Simulation summary

V_Si near the SiO₂/4H-SiC(1-100) interface, 1.9 Å into the 4H-SiC from interface 1, at a site bonded to 4 C by HSE (remark: one site in one model; a metastable level; this method missed its lab check) -> fixed-geometry -1 → -2 level above the valence-band edge of 4H-SiC 2.88 eV, Franck-Condon relaxation energy in charge state -2 after the vertical transition from -1 0.43 eV, fixed-geometry -2 → -1 level above the valence-band edge of 4H-SiC 1.98 eV, Franck-Condon relaxation energy in charge state -1 after the vertical transition from -2 0.47 eV, ΔQ = (Σ m_i ΔR_i²)^½ between charge states -1 and -2 1.2 amu^½ Å
a Si vacancy near the interface of Al2O3 on 4H-SiC(0001), 5.9 Å into the 4H-SiC from interface 1, the Si face, (0001), of 4H-SiC against Al2O3, at a site bonded to 4 C by HSE (remark: one site in one model; one charge is only metastable; this method missed its lab check) -> fixed-geometry -3 → -4 level above the valence-band edge of 4H-SiC 3.58 eV, Franck-Condon relaxation energy in charge state -4 after the vertical transition from -3 0.41 eV, fixed-geometry -4 → -3 level above the valence-band edge of 4H-SiC 2.78 eV, Franck-Condon relaxation energy in charge state -3 after the vertical transition from -4 0.39 eV, ΔQ = (Σ m_i ΔR_i²)^½ between charge states -3 and -4 0.9 amu^½ Å